DFT results

Formula, Space group, Case, Theory, Remark, Result
amorphous SnO2 network, -, "reaction Sn-O + CH3OH → Sn-OCH3 + H-O of one molecule with one Sn-O bond, one scissile bond of 2.09 Å chosen for a low-energy product, 6 O around the attacked Sn, 3 Sn around the leaving O at 106° and 124° to the scissile bond", r2SCAN+rVV10, "barely checked against measurements; a learned potential made the glass; probably about 0.2 eV too low, to judge by coupled cluster on molecules; the search is unsure in glasses with a metal; a higher saddle may lie on the way", energy of the transition state with respect to the separated reactants (free molecule and glass) 1.58 eV
hydroxylated α-Al2O3(0001) (15.3 bridging OH nm⁻²), -, "reaction O-InMe2* + H2O → O-InMe(OH)* + CH4 (co-reactant's ligand exchange; following O-H* + InMe3 → O-InMe2* + CH4; the grafted In is bonded to one O and one OH of the surface), simulation cell of area 1.37 nm²", transition-state theory on HSE06-D3(BJ)//r2SCAN+rVV10, r2SCAN+rVV10 missed its lab check on barriers, log10 of the number of barrier crossings per second per free site from the gas at 1 Torr and 100 °C -1.9; log10 of the number of barrier crossings per second per free site from the gas at 1 Torr and 200 °C -1.0; log10 of the number of barrier crossings per second per free site from the gas at 1 Torr and 300 °C -0.3; log10 of the number of barrier crossings per second per free site from the gas at 1 Torr and 400 °C 0.2; decadic logarithm of the unimolecular rate constant (s⁻¹) for reaction of the adsorbed complex at 100 °C 0.2; decadic logarithm of the unimolecular rate constant (s⁻¹) for reaction of the adsorbed complex at 200 °C 2.9
NiSi2, "Fm-3m, No. 225", W interstitial migration, r²SCAN, -, net Bader charge of the W atom in the transition state 0.07 e; m_W at the TS 0.8 Bohr magnetons; V_rel (saddle point) 25.1 Å^3; shortest W-Si interatomic distance at the saddle point 2.33 angstrom; shortest W-Ni interatomic distance at the saddle point 2.65 angstrom
rutile GeO2 (P42/mnm) containing 7.5×10²⁰ cm⁻³ substitutional H on O sites (1.04% site fraction), -, "periodically repeated neutral dopants, lattice constants fixed at the undoped r2SCAN values, no SOC", LAK on r2SCAN geometries, not checked against measurements, "Fermi level position above the CBM (pristine host, same electron density, compensating jellium) 0.874 eV"
Ni(CH2CHCH2)2* on the Ni-terminated δ-Ni2Si(100) surface (axes b < a < c), -, -, rev-vdW-DF2, -, net atoms-in-molecules (AIM) charge of the adsorbate -0.53 e
monoclinic ZrO2, -, "(Si_Zr–Y_Zr) defect complex, charge -1, C1 symmetry, local vibrational mode: the 2nd highest of 3", r²SCAN, "its lab check passed, but had no case like this", harmonic vibrational frequency shift on substituting ³⁰Si for the defect's ²⁸Si -7.9 1/cm; harmonic isotopic shift on replacing ¹⁶O with ¹⁸O at a site 1.64 Å from the defect's Si -25.3 1/cm
MgZnSe2, "P-4m2, No. 115", "point defect W_Mg, alloy with an ordered atomic arrangement", r2SCAN+rVV10, the spin is unsure; this charge state isn't settled, W local moment for q = +3 (PAW sphere) 0.84 Bohr magnetons; W local moment for q = +2 (PAW sphere) 1.60 Bohr magnetons
"bare tetragonal SrTiO3(001), SrO-ended", -, "ordered monolayer of the phosphonic acid C18H39O3P (R-PO(OH)2 → RPO3H* + H*, R = octadecyl, H* on a surface anion)", rev-vdW-DF2, "this kind of calculation missed its lab check; at one density or more, protons moved, so the layer isn't quite the equation's product; at one density or more, includes a rearrangement of the surface", "surface coverage that minimizes the energy per molecule (out of 2.2, 3.3 and 4.95) 2.20 molecules/nm²"
α-cristobalite SiO2(101) with 4.9 single silanols per nm², -, "band of the Si-O stretch of OH bonded to Hf and Si (one mode per cell) at the reacting site after the step O-H* + HfCp(NMe2)3 → O-Hf(NMe2)3* + CpH, 1.6 nm² cell", rev-vdW-DF2, the product may have lower forms, mean bond length ⟨r⟩ of the stretching bonds 1.666 angstrom
pre-reactive complex for the protonolysis reaction Mo(CH3O)Cl4 + CH3OH → Mo(CH3O)2Cl3 + HCl in the gas phase, -, multiplicity: doublet, PW6B95-D3(BJ)//ωB97X-D3(BJ), not checked against measurements, H − H(separated reactants) at 298 K -77.3 kJ/mol
diamond cubic Si, -, "(B_Si–N_Si) defect complex, total spin moment of 0 μB in the 0 charge state and 1 μB in the -1 charge state", HSE06, "from an extrapolated curve; such barriers missed their lab check, and real ones can be far lower", "classical thermal barrier for hole capture from the 1D configuration-coordinate model, starting charge state -1 1.90 eV"
amorphous In-Ga-Zn-O (In:Ga:Zn = 4:2:3), -, "Zn atom (bonded to 4 O; 3.12 Å from the defect) at interstitial H (charge +1; as a hydroxyl; nearest metals In at 2.6 Å, In at 2.7 Å, In at 2.8 Å, In at 2.9 Å and Ga at 3.1 Å)", r²SCAN, "not checked against measurements; a learned potential made the glass; without the cell's charged background, about 0.2 eV higher per unit of positive charge; with the core hole its sign may differ", "initial-state ΔBE(Zn 1s) vs. the Zn mean in the defect-free film 0.31 eV; Zn 1s binding energy shift in the initial-state approximation, relative to the same atom without the defect 0.18 eV"